crystal & symmetry & system & theory & remark & VBM depth below vacuum [eV] \\
\hline
ordered GeS0.5Te0.5 & Pmc21 & 2D form, thickness of 4 layers & optB88-vdW & doubtful & 4.11 \\